{"formula": "Ti3Zn2O", "sg": "P4132", "case": "(001) surface, 5.1 Å film", "xc": "PBEsol+DMFT", "largest lasting moment of a d shell in the paramagnet [μB]": 0.645, "largest instantaneous moment of a d shell [μB]": 1.757, "mass enhancement of the quasiparticles": 1.473}
{"formula": "tetragonal LaCoSb₂", "sg": "P4/nmm", "xc": "PBEsol+DMFT", "largest lasting moment of a d shell in the paramagnet [μB]": 0.704, "largest instantaneous moment of a d shell [μB]": 1.516, "mass enhancement of the quasiparticles": 2.225}
{"formula": "tetragonal Tl₂TiFCl₄", "sg": "P4/mmm", "xc": "PBEsol+DMFT", "largest lasting moment of a d shell in the paramagnet [μB]": 0.982, "largest instantaneous moment of a d shell [μB]": 1.321}
{"formula": "tetragonal Zr₂CoNi₃Si₄", "sg": "P4̄m2", "case": "neutral vacancy on the Ni sublattice (4-fold site), 40-site supercell", "xc": "PBEsol+DMFT", "largest lasting moment of a d shell in the paramagnet [μB]": 0.236, "largest instantaneous moment of a d shell [μB]": 1.375}
{"formula": "trigonal VW₂CN₂", "sg": "P3m1", "case": "neutral interstitial O, 24-site supercell", "xc": "PBEsol+DMFT", "largest lasting moment of a d shell in the paramagnet [μB]": 0.169, "largest instantaneous moment of a d shell [μB]": 1.732}
{"formula": "cubic CrAsTe", "sg": "P2₁3", "xc": "PBEsol+DMFT", "largest lasting moment of a d shell in the paramagnet [μB]": 3.368, "largest instantaneous moment of a d shell [μB]": 3.577}
{"formula": "trigonal VSnS₂Se₂", "sg": "P3̄m1", "case": "Bi on the Sn site, on 1 of 4 sublattice sites", "xc": "PBEsol+DMFT", "largest lasting moment of a d shell in the paramagnet [μB]": 0.931, "largest instantaneous moment of a d shell [μB]": 1.985}
{"formula": "orthorhombic Nb₅Mo", "sg": "Cmmm", "xc": "PBEsol+DMFT", "largest lasting moment of a d shell in the paramagnet [μB]": 0.132, "largest instantaneous moment of a d shell [μB]": 1.748, "mass enhancement of the quasiparticles": 1.105}